Calculated properties

We ran LDA on perovskite (BaTiO3)_8 containing 5 substitutional Ca at Ba positions (single quasirandom configuration, fully relaxed at zero pressure) (remark: not checked against measurements; the perovskite cell's tilts and polarity may come from its cation order) and found that its E_form from 0.375 perovskite-type BaTiO3 and 0.625 perovskite-type CaTiO3 is 173.3 meV per formula unit.